DFT results

DD-r2SCANH run on tetragonal BeMgCd2Te4 [P-42m], (001) plane strained biaxially by +0.8% finished: calculated direct band gap = 2.722 eV